First-principles data

At the MACE-MPA-0 (machine-learned potential) level, rhombohedral BaPd2Ga (R-3m, #166) (-1.5% biaxial strain in the (0001) plane) shows an atomic volume of 23.8 Å³ per atom.
At the SevenNet-l3i5 (machine-learned potential) level, tetragonal Fe2Pd9Bi (P4/mmm, #123) shows an atomic volume of 15.8 Å³ per atom.